First-principles data

H1 I1 O1 Sr1 (C2/m, No. 12), neutral H vacancy (V_H), supercell size: 32 atoms / HSE03 / calculated maximum gap around the Fermi energy: 2.592 eV / calculated highest occupied to lowest unoccupied eigenvalue gap: 2.225 eV / net μ_spin per cell: 1 μ_B / largest on-site spin moment: 0.691 μ_B